Simulation summary

Formula & Space group & Case & Functional & Lowest optical phonon at the zone centre (negative if imaginary) [cm⁻¹] \\
\hline
rock-salt GaN & Fm-3m & -3% biaxial strain in the (111) plane & PET-OMat-S+D3(BJ) (machine-learned potential) & 286.9 \\
hcp elemental silver & - & - & HSE06 & 69.82 \\